First-principles data

compound & space group & case & theory & remark & result & expt. \\
\hline
BiInO2 & R-3m & - & r2SCAN+rVV10 & - & atomic volume 16.6 Å^3/atom & - \\
Tl3CuIn4Se8 & No. 4 & - & r2SCAN+rVV10 & - & volumetric mass density 6.61 g/cm^3; cohesive energy Ec 3.29 eV/atom & - \\
Fe4Pd5 & No. 139 & - & r2SCAN & - & largest atom-resolved magnetic moment 3.29 μ_B; μ_0M_s 1.34 T; spin polarization ratio at the Fermi energy (absolute value) 72 %; energy change from FM to the most stable non-FM ordering 32 meV per magnetic atom & - \\
KP3 & R3 & - & HSE06 & - & theoretical minimum direct band gap 2.42 eV & - \\
Mo3O6F2 & P2/m & (10-1) surface & r2SCAN & perhaps lowered by a distortion & specific surface energy 0.71 J m-2 & - \\
Li4NbO4 & No. 13 & wavelength: 633, thickness: 10 & r2SCAN, from the optical spectrum & - & conduction-electron plasma energy 1.54 eV & - \\
Fe3Sb & Pm-3n & - & r2SCAN & - & volumetric mass density 8.60 g/cm^3; energy relative to competing phases 107 meV atom⁻¹; cohesive energy Ec 4.03 eV/atom; density of states at the Fermi energy 0.62 per eV per atom & - \\
LiBaYMg2Ag2Sb4 & P21/m & (11-4) surface & r2SCAN & - & specific surface energy 0.55 J m-2 & - \\
MoO2 & No. 194 & - & r2SCAN+D4 & - & heat of formation -2.06 eV/atom & MoO2 (monoclinic, P21/c): formation enthalpy -590 kJ/mol (298 K) \\
CaSO4 & No. 62 & - & r2SCAN+rVV10 & - & total magnetic moment per atom 0.00 μ_B/atom & - \\
Pb2TiPoO6 & No. 12 & - & HSE06 & - & theoretical minimum direct band gap 2.79 eV; theoretical E_gap with SO coupling 2.09 eV; volumetric mass density 9.11 g/cm^3; energy relative to competing phases 107 meV atom⁻¹ & - \\
NaBiSe2 & No. 227 & - & r2SCAN+rVV10 & - & modulus of rigidity 26 GPa; modulus of elasticity in tension 65 GPa & - \\
LaB3O6 & No. 146 & - & HSE06 & - & heat of formation -2.86 eV/atom & - \\
Hf3BeBN2 & No. 160 & - & r2SCAN & - & total magnetic moment per atom 0.00 μ_B/atom & - \\
Ge2IrO6 & No. 136 & - & r2SCAN & the magnetic order is undecided & total magnetic moment per atom 0.00 μ_B/atom & - \\
ZnGa2GeN4 & No. 7 & - & Boltzmann equation in r2SCAN & - & relative coherence contribution to the lattice thermal conductivity at room temperature (BTE, r2SCAN) 0.24 %; highest-to-lowest directional ratio of lattice thermal conductivity κl at room temperature obtained by solving the BTE with r2SCAN force constants 1.12; lattice thermal conductivity along the least conductive direction at room temperature (r2SCAN) 86.9 W/m·K; mean relative phonon linewidth at room temperature (BTE, r2SCAN) 0.41 %; average κL at room temperature (BTE, r2SCAN) 90.81 W/m·K & - \\